{"formula": "Ru", "sg": "P63/mmc", "case": "randomly placed W atoms on Ru sites, 3.1 per 100 lattice sites", "xc": "DFT-PBEsol", "typical nearest-neighbor distance d(W–W) [Å]": 3.72, "typical distance d(W–Ru) to the closest Ru atom [Å]": 2.63, "typical nearest-neighbor distance d(Ru–Ru) [Å]": 2.62}